Calculated properties

[DFT-r2SCAN] Sc2Ru3Si4 [C2/c]: elastic constant (C46) = -5.4 GPa
[DFT-r2SCAN] In3Ga8Al3 [Immm]: states at the Fermi level per eV per atom of its element (In 5s) = 0.12, states at the Fermi level per eV per atom of its element (In 5p) = 0.22, states at the Fermi level per eV per atom of its element (Ga 4s) = 0.091, states at the Fermi level per eV per atom of its element (Ga 4p) = 0.23, states at the Fermi level per eV per atom of its element (Al 3p) = 0.19
[r2SCAN+rVV10] C12H8N4Nd2O14 [C2/c]: nearest neighbours (O–H) = 0.98 Å, nearest neighbours (N–H) = 1.03 Å, nearest neighbours (C–H) = 1.08 Å, nearest neighbours (C–O) = 1.25 Å, nearest neighbours (C–N) = 1.32 Å, nearest neighbours (Nd–O) = 2.38 Å
[r2SCAN+rVV10] Cs2CdGeS4 [Fddd]: field gradient Vzz (Ge) = -0.28 ×10²¹ V/m², field gradient's asymmetry (Ge) = 0.92, quadrupole coupling size (Ge) = 1.33 MHz, highest NQR line (Ge) = 0.206 MHz, field gradient Vzz (S) = 12.6 ×10²¹ V/m², field gradient's asymmetry (S) = 0.72
[r2SCAN+U] LaCo3Cr4O12 [Im-3]: bulk modulus = 221 GPa
[DFT-r2SCAN] ZrSn₃F₁₀ [Cmcm]: distance to the next valence band = 0.03 eV
[DFT-r2SCAN] Sc6AsO12 [R-3]: density = 4.31 g/cm³
[DFT-r2SCAN] Ca10Al3Ti4Ta3Si10O50 [P-1]: distance to the next valence band = 0.01 eV